formula & case & theory & remark & result \\
\hline
α-cristobalite SiO2(101) with 4.9 single silanols per nm² & reaction O-TaCl4* + H2O → O-TaCl3(OH)* + HCl (co-reactant's ligand exchange; following O-H* + TaCl5 → O-TaCl4* + HCl; the grafted Ta is bonded to one O and one OH of the surface), 1.63 nm² cell & r²SCAN+rVV10 & this method missed its lab check on barriers; a lower path may exist & activation barrier (from the adsorbed state) 1.04 eV; transition-state energy (relative to the separated reactants) -0.20 eV; reverse barrier (from the adsorbed products) 0.17 eV; overall barrier (largest rise from any state to a later one, desorption included) 1.31 eV \\
Si(100)-(2×1):F with one F on each dimer atom & etch step F2(g) → F (on a further Si and a further Si) + F (on the site's own Si), with the surface's Si-Si parted (the first reaction of F2 near the Si-Ge back bond of (*Ge)2SiF2; once the site has reacted with 1 F2; Ge in place of three of the site's Si neighbours), 1.18 nm² surface cell & r²SCAN+rVV10 & this method missed its lab check on barriers; another bond may react more easily; the saddle may be that of another motion & activation barrier (from the adsorbed state) 0.05 eV; transition-state energy (relative to the separated reactants) -0.13 eV; reverse barrier 6.07 eV; overall barrier (largest rise from any state to a later one) 0.05 eV \\